Calculated properties

Compound	Functional	Remark	Formation energy of the Ta vacancy [eV]	Formation energy of the Ta self-interstitial [eV]
Ta self-diffusion along the Σ11 (332)[1-10] symmetric tilt grain boundary in bcc Ta	GGA-PBEsol	the same calculation in r2SCAN missed its lab check	1.65	2.20